- cubic GaAs (F-43m, cubic), interstitial He at the (110) antiphase boundary, after sliding sideways from the ideal structure, charge 0, relative to its lowest site in the bulk: PBEsol on rescaled r²SCAN geometries (VASP) (remark: not checked against measurements) site energy (1.0 Å from the fault's middle, beside 3 Ga and 1 As) 0.006 eV, site energy (3.0 Å from the fault's middle, beside 4 Ga) -0.016 eV
- cubic Al (Fm-3m, cubic), vacancy on the Al sublattice at the (111) intrinsic SF, relative to its site in the bulk: RPBE on rescaled r²SCAN geometries (VASP) (remark: not checked against measurements) site energy (1.2 Å from the fault's middle, in hexagonal stacking) -0.015 eV, site energy (3.5 Å from the fault's middle, in cubic stacking) -0.020 eV